MACE-MPA-0 (machine-learned potential) predicts that Li2BaCaH6 in Fm-3m has a bulk modulus of 53 GPa. DFT (PBEsol) gives a vanadium dopant on a tungsten site in WReO6 in P4/mmm (1 out of 4) (remark: doubtful) a substitution energy of 1.0 eV. RPBE gives neutral V(Si) (site 2 of 2) in Si3GeO8 in C2 (24-atom supercell, elemental reference states) (remark: doubtful: it includes the strain energy of another functional's geometry) a formation energy of 14.9 eV. r2SCAN meta-GGA gives neutral V(N) (site 4 of 7) in In5GaAlN7 in R3m (42-atom supercell, elemental reference states) a formation energy of 2.0 eV. MS2 predicts that the (101) surface of NaGaSe2 in I4/mcm (t_film = 9.9 Å) has an ionization energy of 5.6 eV. optB88-vdW gives As(S) (site 2 of 8) in TiSn2NbS8 in P3m1 (4.17% As doping) a density of states within about 0.4 eV of the Fermi level of 0.283 states/eV per atom. DFT (PBE) gives the (10-10) surface of PdNiSi in P-62m (t_film = 15.9 Å) a density of states within about 0.2 eV of the Fermi level of 0.314 states/eV per atom. HSE06 hybrid DFT gives a (10-10)-cut slab of cadmium(II) selenide (ca. 15 Å thick, outermost selenium exchanged for tellurium) an ionization energy of 5.6 eV. r2SCAN+rVV10 gives the (100) surface of tetragonal zirconium(IV) oxide (t_film = 5.4 Å) an ionization energy of 5.0 eV. DFT (PBEsol) gives a sheet of Mo2WSeS5 a calculated band gap of 1.7 eV. MACE-MPA-0+D3(BJ) (machine-learned potential) predicts that HfZr3O8 in P1 has a volume of 11 Å³/atom. DFT (PBEsol) gives B2 TiFe a density of states within about 0.4 eV of the Fermi level of 0.423 states/eV per atom. PBEsol+D3(BJ) gives the (10-10) surface of Ca3Ag3P2As in P-62m (18.1 Å film) (remark: doubtful: the gap is so narrow that the bands may be crossed or inverted) a calculated smallest direct gap of 0.016 eV. DFT (PBE) predicts that the (001) surface of β-TaNO in P21/c (7.7 Å film) has a mean distance to the nearest neighbour of 1.953 Å, a distance between the film's outermost nuclei of 7.343 Å and a shortest distance between two atoms of 1.914 Å. r2SCAN meta-GGA predicts that a (101)-cut slab of Th2Al (~9 Å thick) has a density of states within about 0.2 eV of the Fermi level of 1.090 states/eV per atom. DFT (PBEsol) gives neutral V(Ge) in Si2CGe in P-4m2 (32-atom supercell, elemental reference states) (remark: doubtful) a formation energy of -1.8 eV.